[r²SCAN] Li2 Na2 S3 Se1 Zn2 (space group #8): mean clamped-ion dielectric constant = 4.494, mean long-wavelength refractive index = 2.120
[r²SCAN+D3(BJ)-ATM] La4 N2 S3 (space group #15): mean clamped-ion dielectric constant = 6.323, mean long-wavelength refractive index = 2.515
[r²SCAN+D4] Cs4 Cu1 O2 Rb1 Te1 (space group #123) (remark: doubtful): mean clamped-ion dielectric constant = 3.432, mean long-wavelength refractive index = 1.853
[PBEsol] Cu2Al2S2TeSe (space group P1) (remark: doubtful): mean clamped-ion dielectric constant = 8.254, mean long-wavelength refractive index = 2.873
[r²SCAN] Cd2 Hg1 S6 Zn3 (space group #156), -2% (10-10) biaxial strain (remark: doubtful): mean clamped-ion dielectric constant = 5.932, mean long-wavelength refractive index = 2.436
[PBEsol] Ba1 Br2 O2 Sr1 Zn1 (space group #8): mean clamped-ion dielectric constant = 3.899, mean long-wavelength refractive index = 1.974
[PBEsol] As5 Ga4 In1 (space group #119), keeping the InGa4P5 lattice (remark: doubtful): mean clamped-ion dielectric constant = 12.34, mean long-wavelength refractive index = 3.512
[PBEsol] Al1 Ga2 In1 P4 (space group #111), +0.5% (001) biaxial strain (remark: doubtful): mean clamped-ion dielectric constant = 10.25, mean long-wavelength refractive index = 3.202
[PBEsol] Mg5 S2 Se1 Te2 (space group #8): mean clamped-ion dielectric constant = 5.036, mean long-wavelength refractive index = 2.244
[PBEsol] Cl1 H1 I1 K1 (space group #6): mean clamped-ion dielectric constant = 2.589, mean long-wavelength refractive index = 1.609
[PBEsol] In2 Rb1 Se4 Tl1 (space group #187), -1% (10-10) biaxial strain (remark: doubtful): mean clamped-ion dielectric constant = 9.619, mean long-wavelength refractive index = 3.101
[PBEsol] In1 S3 Sb1 (space group #11): mean clamped-ion dielectric constant = 11.83, mean long-wavelength refractive index = 3.439
[PBEsol] Bi1 Ca1 Li1 (space group #186) (remark: doubtful): mean clamped-ion dielectric constant = 8.748, mean κ_lat (T = 300 K) = 3.641 W m-1 K-1, 300 K lattice thermal conductivity (LTC) transverse to the c axis = 3.846 W m-1 K-1, c-axis phonon thermal conductivity κph at T = 300 K = 3.229 W m-1 K-1, κl,avg (300 K, no isotope scattering) = 3.667 W m-1 K-1, mean long-wavelength refractive index = 2.958
[PBEsol] F2 I1 Rb1 (space group #12): mean clamped-ion dielectric constant = 2.415, mean long-wavelength refractive index = 1.554
[PBEsol] Cu2 Si1 Te3 (space group #36) (remark: doubtful): mean clamped-ion dielectric constant = 15.30, mean long-wavelength refractive index = 3.911
[PBEsol] Al1 Ca1 Ga1 S2 Se2 (space group #4), -0.8% (010) biaxial strain (remark: doubtful): mean clamped-ion dielectric constant = 5.762, mean long-wavelength refractive index = 2.400
[PBEsol] As3 Mg2 Sb1 (space group #5) (remark: doubtful): mean clamped-ion dielectric constant = 13.85, mean long-wavelength refractive index = 3.721
[LDA] Ca1 I1 N1 Sr1 (space group #186): mean clamped-ion dielectric constant = 5.756, mean long-wavelength refractive index = 2.399, birefringence (ne − no) = 0.001
[PBEsol] Cu1 K1 Mg1 S2 (space group #13), [001]–[010] shear strain: +4.5%: mean clamped-ion dielectric constant = 4.481, mean long-wavelength refractive index = 2.117
[PBEsol] F6 In1 La1 (space group #225): mean clamped-ion dielectric constant = 2.058, mean long-wavelength refractive index = 1.435, birefringence (ne − no) = 0.000
[r²SCAN] Li1 S3 Ta1 (space group #161) (remark: doubtful): mean clamped-ion dielectric constant = 11.70, mean long-wavelength refractive index = 3.420
[PBEsol] Ag1 Br3 Pb1 (space group #6), +1.2% (001) biaxial strain: mean clamped-ion dielectric constant = 4.645, mean long-wavelength refractive index = 2.155
[PBEsol] Ba3 Br2 H6 Sr1 (space group #8): mean clamped-ion dielectric constant = 4.566, mean long-wavelength refractive index = 2.137
[PBEsol] YLiO2 (space group P63/mmc): mean clamped-ion dielectric constant = 3.474, mean long-wavelength refractive index = 1.864, birefringence (ne − no) = -0.236
[PBEsol] Au1 Mg1 Rb1 Se2 (space group #13), keeping the KMgAuSe2 lattice: mean clamped-ion dielectric constant = 5.393, mean long-wavelength refractive index = 2.322
[PBEsol] Cs2H2FCl3 (space group Fmm2), -1.2% uniaxial strain along [100]: mean clamped-ion dielectric constant = 2.455, mean long-wavelength refractive index = 1.567
[PBEsol] Ba2CaSrTaNbO9 (space group P3m1): mean clamped-ion dielectric constant = 4.411, mean long-wavelength refractive index = 2.100, birefringence (ne − no) = -0.093
[r²SCAN] ZnCd3S2Te2 (space group Cm) (remark: doubtful): mean clamped-ion dielectric constant = 6.783, mean long-wavelength refractive index = 2.604
[r²SCAN] Ba2 O2 Sb2 Te3 (space group #12) (remark: doubtful): mean clamped-ion dielectric constant = 12.20, mean long-wavelength refractive index = 3.493
[r²SCAN] Br1 F2 K3 (space group #71): mean clamped-ion dielectric constant = 2.145, mean long-wavelength refractive index = 1.464
[PBEsol] Zn4SeTe3 (space group I-42m) (remark: doubtful): mean clamped-ion dielectric constant = 8.768, mean long-wavelength refractive index = 2.961
[PBEsol] F2 H1 Li3 (space group #15): mean clamped-ion dielectric constant = 2.492, mean long-wavelength refractive index = 1.579